Simulation summary

Q: What does PET-OMat-S (machine-learned potential) give for CoCu3 in No. 166?
A: The formation energy is 0.16 eV/atom.

Q: What does DFT (PBEsol) give for TlSiO3 in No. 162?
A: The formation energy is -1.48 eV/atom.

Task: estimate the RPA@r2SCAN result for AlTe (aluminum monotelluride) in No. 166.
Answer: formation energy -0.56 eV/atom

Q: What does r2SCAN-L give for Nb2PtPd in P4/mmm?
A: The formation energy is -0.45 eV/atom.

Q: What does DFT (LDA) give for Nb5Pt3 in Cmmm (remark: doubtful: it includes the strain energy of another functional's geometry)?
A: The formation energy is -0.46 eV/atom.

Q: What does hybrid DFT (HSE06) give for In2AgAsS2 in No. 119 (remark: doubtful: it includes the strain energy of another functional's geometry)?
A: The formation energy is -0.46 eV/atom.

Task: estimate the DFT (r2SCAN) result for Tl2CaBr4 in No. 12.
Answer: formation energy -1.66 eV/atom

Task: estimate the hybrid DFT (HSE06) result for PtCoCa2N in No. 123.
Answer: formation energy -0.53 eV/atom

Task: estimate the SCAN+rVV10 result for ordered PtS0.75Se0.5Te0.75 in No. 156.
Answer: formation energy -0.04 eV/atom

Task: estimate the hybrid DFT (HSE06) result for SnCuZr in No. 187 (remark: doubtful: it includes the strain energy of another functional's geometry).
Answer: formation energy -0.42 eV/atom

Task: estimate the r2SCAN+D3(BJ)-ATM+SOC result for AlB3P2As2 in No. 156.
Answer: formation energy -0.15 eV/atom

Task: estimate the hybrid DFT (HSE06) result for Cd2Al2O5 in R3m.
Answer: formation energy -1.98 eV/atom

Q: What does hybrid DFT (HSE06) give for ordered In0.75Ga0.25As0.25Sb0.75 in No. 160?
A: The formation energy is -0.24 eV/atom.

Task: estimate the vdW-DF-C09 result for Rh2Cd3AuZn6 in I4mm (remark: doubtful: it includes the strain energy of another functional's geometry).
Answer: formation energy -0.14 eV/atom

Q: What does DFT (r2SCAN) give for Cu2RhBa2 in No. 166?
A: The formation energy is -0.10 eV/atom.

Task: estimate the DFT (PBEsol) result for LuBa2O3F in No. 129.
Answer: formation energy -3.28 eV/atom